DFT results

## α-quartz SiO2 in P3121
r2SCAN+D3(BJ) results
remark: doubtful: it includes the strain energy of another functional's geometry
energy relative to the P41212 structure: -14.16 meV/atom